Calculated properties

Q: What does DFT (r2SCAN) give for monoclinic Ag$_{4}$SF$_{3}$ (P2/c)?
A: The unscreened plasma energy of the conduction electrons is 1.62 eV, the minimum unscreened plasma energy over polarizations is 1.03 eV, the lowest plasmon energy ħω_pl is 1.66 eV, the width Δ(ħω) of the transparency band above the plasmon is 0.00 eV, the solar absorptance α$_{s}$ (opaque) is 74 % and the T$_{lum}$ (film thickness 10 nm) is 73 %.

Task: estimate the DFT (r2SCAN) result for cubic LiGd$_{2}$Ru (Fm$\bar{3}$m).
Answer: net spin moment 3.67 Bohr magnetons per atom

Q: What does r2SCAN+rVV10 give for Au2P2Se6 (C2/m)?
A: The elastic modulus c$_{46}$ is -0.7 GPa.

Q: What does DFT (r2SCAN) give for monoclinic BaRuO$_{4}$Br (C2/m)?
A: The electron density-of-states effective mass is 17 m0, the effective density of states at the conduction band edge at 300 K is 1.8e+21 per cm³, the energy separation to the next conduction band of the same spin is 0.00 eV, the effective hole mass is 3.6 m0, the valence-band density-of-states effective mass is 7.2 m0 and the effective DOS N$_{v}$ (T = 300 K) is 4.8e+20 per cm³.

Task: estimate the DFT (r2SCAN) result for monoclinic SrPdSn (C2/m).
Answer: Sr 4d partial density of states at the Fermi level per eV per Sr atom 0.42, Pd 4d partial density of states at the Fermi level per eV per Pd atom 0.21, Sn 5s partial density of states at the Fermi level per eV per Sn atom 0.053 and Sn 5p partial density of states at the Fermi level per eV per Sn atom 0.54

Task: estimate the r2SCAN+rVV10 result for LiTlNpBr5 (C2/c).
Answer: m$_{e}$* at 5° from c 38 m0

Task: estimate the DFT (r2SCAN) result for Sr3Zn2Sn4 (C2/m).
Answer: elastic modulus c$_{11}$ 61.6 GPa, elastic modulus c$_{12}$ 28.3 GPa, elastic modulus c$_{13}$ 21.4 GPa, elastic modulus c$_{22}$ 100 GPa, elastic modulus c$_{23}$ 23.3 GPa and elastic modulus c$_{33}$ 83.7 GPa

Task: estimate the r2SCAN+rVV10 result for orthorhombic C$_{12}$H$_{12}$NaO$_{12}$Sm (C222$_{1}$).
Answer: hole mass parallel to the c-axis 1.1 m0